| Formula | Symmetry | System | Method | Remark | Result |
|---|---|---|---|---|---|
| hexagonal VN (vanadium nitride) | P-6m2, hexagonal | solute Co atoms, chemical potentials bounded by the elemental phases or spontaneous vacancy formation, competing compounds not considered | RPBE on r2SCAN geometries | not checked against measurements | equilibrium activation energy for diffusion by the interstitial mechanism, relative to its most stable site (V-rich limit) 6.16 eV; equilibrium activation energy for diffusion by the interstitial mechanism, relative to its most stable site (N-rich limit) 8.10 eV |
| cubic Nb | Im-3m, cubic | solute Cu atoms | DFT (r2SCAN) | this method missed its lab check | activation energy for interstitial diffusion at equilibrium, referenced to the most stable site 2.36 eV |
| trigonal Ta2N (tantalum nitride) | P-31m, trigonal | solute Co atoms, chemical potentials bounded by the elemental phases or spontaneous vacancy formation, competing compounds not considered | DFT (r2SCAN) | not checked against measurements | equilibrium activation energy for diffusion by the interstitial mechanism, relative to its most stable site (Ta-rich limit) 3.35 eV; equilibrium activation energy for diffusion by the interstitial mechanism, relative to its most stable site (N-rich limit) 4.90 eV |
| orthorhombic TiSi2 (titanium silicide) | Fddd, orthorhombic | solute Mg atoms, chemical potentials bounded by the elemental phases or spontaneous vacancy formation, competing compounds not considered | optB86b-vdW on r2SCAN geometries | not checked against measurements; a lower, disordered structure isn't counted; this route is in doubt | equilibrium activation energy for diffusion by the interstitial mechanism, relative to its most stable site (Ti-rich limit) 3.44 eV; equilibrium activation energy for diffusion by the interstitial mechanism, relative to its most stable site (Si-rich limit) 2.92 eV |
| orthorhombic Mo2C (molybdenum carbide) | Pbcn, orthorhombic | solute W atoms, chemical potentials bounded by the elemental phases or spontaneous vacancy formation, competing compounds not considered | RPBE on r2SCAN geometries | not checked against measurements; this route is in doubt | equilibrium activation energy for diffusion by the interstitial mechanism, relative to its most stable site (Mo-rich limit) 6.78 eV; equilibrium activation energy for diffusion by the interstitial mechanism, relative to its most stable site (C-rich limit) 7.06 eV |
| tetragonal MoSi2 (molybdenum silicide) | I4/mmm, tetragonal | solute Na atoms, chemical potentials bounded by the elemental phases or spontaneous vacancy formation, competing compounds not considered | optB86b-vdW on r2SCAN geometries | not checked against measurements; may not be converged with the cell's size; this route is in doubt | equilibrium activation energy for diffusion by the interstitial mechanism, relative to its most stable site (Mo-rich limit) 6.63 eV; equilibrium activation energy for diffusion by the interstitial mechanism, relative to its most stable site (Si-rich limit) 6.01 eV |
| hexagonal Ti | P6_3/mmc, hexagonal | solute Co atoms | optB86b-vdW on r2SCAN geometries | the same calculation in r2SCAN missed its lab check; this route is in doubt | activation energy for interstitial diffusion at equilibrium, referenced to the most stable site 0.79 eV |
| hexagonal Ti5Si3 (titanium silicide) | P6_3/mcm, hexagonal | solute Sn atoms, chemical potentials bounded by the elemental phases or spontaneous vacancy formation, competing compounds not considered | DFT (r2SCAN) | not checked against measurements; this route is in doubt | equilibrium activation energy for diffusion by the interstitial mechanism, relative to its most stable site (Ti-rich limit) 4.72 eV; equilibrium activation energy for diffusion by the interstitial mechanism, relative to its most stable site (Si-rich limit) 3.09 eV |
| hexagonal TaSi2 (tantalum silicide) | P6_222, hexagonal | solute Na atoms, chemical potentials bounded by the elemental phases or spontaneous vacancy formation, competing compounds not considered | PBEsol on r2SCAN geometries | not checked against measurements | equilibrium activation energy for diffusion by the interstitial mechanism, relative to its most stable site (Ta-rich limit) 5.12 eV; equilibrium activation energy for diffusion by the interstitial mechanism, relative to its most stable site (Si-rich limit) 5.54 eV |
| orthorhombic NiSi (nickel silicide) | Pnma, orthorhombic | solute Fe atoms, chemical potentials bounded by the elemental phases or spontaneous vacancy formation, competing compounds not considered | PBEsol on r2SCAN geometries | not checked against measurements | equilibrium activation energy for diffusion by the interstitial mechanism, relative to its most stable site (Ni-rich limit) 3.29 eV; equilibrium activation energy for diffusion by the interstitial mechanism, relative to its most stable site (Si-rich limit) 4.47 eV |
| tetragonal Ta4N5 (tantalum nitride) | I4/m, tetragonal | solute Al atoms, chemical potentials bounded by the elemental phases or spontaneous vacancy formation, competing compounds not considered | optB86b-vdW on r2SCAN geometries | not checked against measurements | equilibrium activation energy for diffusion by the interstitial mechanism, relative to its most stable site (Ta-rich limit) 4.89 eV; equilibrium activation energy for diffusion by the interstitial mechanism, relative to its most stable site (N-rich limit) 7.15 eV |
| cubic CoSi2 (cobalt silicide) | Fm-3m, cubic | solute Ni atoms, chemical potentials bounded by the elemental phases or spontaneous vacancy formation, competing compounds not considered | optB86b-vdW on r2SCAN geometries | not checked against measurements | equilibrium activation energy for diffusion by the interstitial mechanism, relative to its most stable site (Co-rich limit) 2.74 eV; equilibrium activation energy for diffusion by the interstitial mechanism, relative to its most stable site (Si-rich limit) 3.40 eV |
| hexagonal ZrB2 (zirconium boride) | P6/mmm, hexagonal | solute Al atoms, chemical potentials bounded by the elemental phases or spontaneous vacancy formation, competing compounds not considered | DFT (r2SCAN) | not checked against measurements; may not be converged with the cell's size; this route is in doubt | equilibrium activation energy for diffusion by the interstitial mechanism, relative to its most stable site (Zr-rich limit) 10.62 eV; equilibrium activation energy for diffusion by the interstitial mechanism, relative to its most stable site (B-rich limit) 11.97 eV |
| trigonal Nb2N (niobium nitride) | P-31m, trigonal | solute Ru atoms, chemical potentials bounded by the elemental phases or spontaneous vacancy formation, competing compounds not considered | RPBE on r2SCAN geometries | not checked against measurements; a lower, disordered structure isn't counted; this route is in doubt | equilibrium activation energy for diffusion by the interstitial mechanism, relative to its most stable site (Nb-rich limit) 4.23 eV; equilibrium activation energy for diffusion by the interstitial mechanism, relative to its most stable site (N-rich limit) 5.45 eV |
| hexagonal TiB2 (titanium boride) | P6/mmm, hexagonal | solute Ag atoms, chemical potentials bounded by the elemental phases or spontaneous vacancy formation, competing compounds not considered | RPBE on r2SCAN geometries | not checked against measurements; may not be converged with the cell's size; this route is in doubt | equilibrium activation energy for diffusion by the interstitial mechanism, relative to its most stable site (Ti-rich limit) 7.82 eV; equilibrium activation energy for diffusion by the interstitial mechanism, relative to its most stable site (B-rich limit) 10.04 eV |
| tetragonal Ta | P4_2/mnm, tetragonal | solute Co atoms | PBEsol on r2SCAN geometries | the same calculation in r2SCAN missed its lab check | activation energy for interstitial diffusion at equilibrium, referenced to the most stable site 2.73 eV |
| cubic TiC (titanium carbide) | Fm-3m, cubic | solute Cu atoms, chemical potentials bounded by the elemental phases or spontaneous vacancy formation, competing compounds not considered | optB86b-vdW on r2SCAN geometries | not checked against measurements | equilibrium activation energy for diffusion by the interstitial mechanism, relative to its most stable site (Ti-rich limit) 5.13 eV; equilibrium activation energy for diffusion by the interstitial mechanism, relative to its most stable site (C-rich limit) 4.27 eV |
| ZrC | Fm-3m | dissolved Ru, rich limits set by the pure elements or spontaneous vacancies, ignoring other compounds | PBEsol on r2SCAN geometries | not checked against measurements | equilibrium activation energy for diffusion by the interstitial mechanism, relative to its most stable site (Zr-rich limit) 5.11 eV; equilibrium activation energy for diffusion by the interstitial mechanism, relative to its most stable site (C-rich limit) 6.08 eV |
| cubic TiN (titanium nitride) | Fm-3m, cubic | solute Ta atoms, chemical potentials bounded by the elemental phases or spontaneous vacancy formation, competing compounds not considered | RPBE on r2SCAN geometries | not checked against measurements; this route is in doubt | equilibrium activation energy for diffusion by the interstitial mechanism, relative to its most stable site (Ti-rich limit) 11.48 eV; equilibrium activation energy for diffusion by the interstitial mechanism, relative to its most stable site (N-rich limit) 13.24 eV |
| trigonal Ta2C (tantalum carbide) | P-3m1, trigonal | solute Ni atoms, chemical potentials bounded by the elemental phases or spontaneous vacancy formation, competing compounds not considered | DFT (r2SCAN) | not checked against measurements | equilibrium activation energy for diffusion by the interstitial mechanism, relative to its most stable site (Ta-rich limit) 3.36 eV; equilibrium activation energy for diffusion by the interstitial mechanism, relative to its most stable site (C-rich limit) 4.46 eV |
| cubic TaC (tantalum carbide) | Fm-3m, cubic | solute Co atoms, chemical potentials bounded by the elemental phases or spontaneous vacancy formation, competing compounds not considered | RPBE on r2SCAN geometries | not checked against measurements | equilibrium activation energy for diffusion by the interstitial mechanism, relative to its most stable site (Ta-rich limit) 4.60 eV; equilibrium activation energy for diffusion by the interstitial mechanism, relative to its most stable site (C-rich limit) 5.02 eV |
| hexagonal TaN (tantalum nitride) | P-6m2, hexagonal | solute Ni atoms, chemical potentials bounded by the elemental phases or spontaneous vacancy formation, competing compounds not considered | RPBE on r2SCAN geometries | not checked against measurements | equilibrium activation energy for diffusion by the interstitial mechanism, relative to its most stable site (Ta-rich limit) 7.14 eV; equilibrium activation energy for diffusion by the interstitial mechanism, relative to its most stable site (N-rich limit) 9.03 eV |
| cubic ZrN (zirconium nitride) | Fm-3m, cubic | solute Mn atoms, chemical potentials bounded by the elemental phases or spontaneous vacancy formation, competing compounds not considered | optB86b-vdW on r2SCAN geometries | not checked against measurements | equilibrium activation energy for diffusion by the interstitial mechanism, relative to its most stable site (Zr-rich limit) 3.97 eV; equilibrium activation energy for diffusion by the interstitial mechanism, relative to its most stable site (N-rich limit) 6.79 eV |
| tetragonal Ta4N3 (tantalum nitride) | I4/mmm, tetragonal | solute Al atoms, ordered structure, rich conditions bounded by elemental reservoirs or zero-cost vacancies, competing compounds excluded | DFT (r2SCAN) | not checked against measurements | equilibrium activation energy for diffusion by the interstitial mechanism, relative to its most stable site (Ta-rich limit) 8.45 eV; equilibrium activation energy for diffusion by the interstitial mechanism, relative to its most stable site (N-rich limit) 8.73 eV |
| cubic HfN (hafnium nitride) | Fm-3m, cubic | solute Zn atoms, chemical potentials bounded by the elemental phases or spontaneous vacancy formation, competing compounds not considered | DFT (r2SCAN) | not checked against measurements | equilibrium activation energy for diffusion by the interstitial mechanism, relative to its most stable site (Hf-rich limit) 8.31 eV; equilibrium activation energy for diffusion by the interstitial mechanism, relative to its most stable site (N-rich limit) 9.20 eV |
| MoP | P-6m2 | dissolved Al, rich limits set by the pure elements or spontaneous vacancies, ignoring other compounds | DFT (r2SCAN) | not checked against measurements | equilibrium activation energy for diffusion by the interstitial mechanism, relative to its most stable site (Mo-rich limit) 5.57 eV; equilibrium activation energy for diffusion by the interstitial mechanism, relative to its most stable site (P-rich limit) 5.01 eV |
| IrO2 | P42/mnm | dissolved Cu, rich limits set by the pure elements or spontaneous vacancies, ignoring other compounds | PBEsol on r2SCAN geometries | not checked against measurements; a structure wasn't relaxed in its final electronic state; this route is in doubt | equilibrium activation energy for diffusion by the interstitial mechanism, relative to its most stable site (Ir-rich limit) 2.30 eV; equilibrium activation energy for diffusion by the interstitial mechanism, relative to its most stable site (O-rich limit) 4.95 eV |
| orthorhombic MoN (molybdenum nitride) | Pnma, orthorhombic | solute Si atoms, chemical potentials bounded by the elemental phases or spontaneous vacancy formation, competing compounds not considered | PBEsol on r2SCAN geometries | not checked against measurements; the perfect host can distort, which makes this less sure; this route is in doubt | equilibrium activation energy for diffusion by the interstitial mechanism, relative to its most stable site (Mo-rich limit) 6.36 eV; equilibrium activation energy for diffusion by the interstitial mechanism, relative to its most stable site (N-rich limit) 7.43 eV |
| WC | P-6m2 | dissolved Mo, rich limits set by the pure elements or spontaneous vacancies, ignoring other compounds | PBEsol on r2SCAN geometries | not checked against measurements | equilibrium activation energy for diffusion by the interstitial mechanism, relative to its most stable site (W-rich limit) 13.39 eV; equilibrium activation energy for diffusion by the interstitial mechanism, relative to its most stable site (C-rich limit) 13.88 eV |
| hexagonal NbN (niobium nitride) | P-6m2, hexagonal | solute Cu atoms, chemical potentials bounded by the elemental phases or spontaneous vacancy formation, competing compounds not considered | PBEsol on r2SCAN geometries | not checked against measurements | equilibrium activation energy for diffusion by the interstitial mechanism, relative to its most stable site (Nb-rich limit) 6.93 eV; equilibrium activation energy for diffusion by the interstitial mechanism, relative to its most stable site (N-rich limit) 9.59 eV |
| HfB2 | P6/mmm | dissolved Ru, rich limits set by the pure elements or spontaneous vacancies, ignoring other compounds | optB86b-vdW on r2SCAN geometries | not checked against measurements; may not be converged with the cell's size; this route is in doubt | equilibrium activation energy for diffusion by the interstitial mechanism, relative to its most stable site (Hf-rich limit) 7.50 eV; equilibrium activation energy for diffusion by the interstitial mechanism, relative to its most stable site (B-rich limit) 10.62 eV |
| cubic WN (tungsten nitride) | Pm-3m, cubic | solute Ni atoms, chemical potentials bounded by the elemental phases or spontaneous vacancy formation, competing compounds not considered | optB86b-vdW on r2SCAN geometries | not checked against measurements; this route is in doubt | equilibrium activation energy for diffusion by the interstitial mechanism, relative to its most stable site (W-rich limit) 5.34 eV; equilibrium activation energy for diffusion by the interstitial mechanism, relative to its most stable site (N-rich limit) 5.59 eV |